## ordered Ge₁.₅Si₁.₅N₄ (P6̄, #174), +1.5% biaxial strain in the (0001) plane
PBEsol results
remark: doubtful
m_h* (harmonic average over directions): 2.400 m_e
strain energy per atom: 7.138 meV per atom

## SnFe₂PbO₆ (R3, #146), +6.75% shear strain between [1-100] and [11-20]
PBEsol results
net magnetic moment μ: 0.00 μB per atom